First-principles data

Within r²SCAN+rVV10, the etch step (*Ge)2(*GeH)Ge• + COF2(g) → (*Ge)2(*GeH)GeF + COF(g) (the dangling bond taking F from COF2) on H/Ge(100)-(2×1) with H-Ge-Ge-H dimers (1.28 nm² cell) is found to have a Ge-F distance at the transition state (a bond that the reaction forms) of 2.16 Å, a fluorine–carbon separation in the transition state for the bond that breaks of 1.53 Å and a transition-state imaginary frequency ν‡ (lower limit) of 542 cm⁻¹.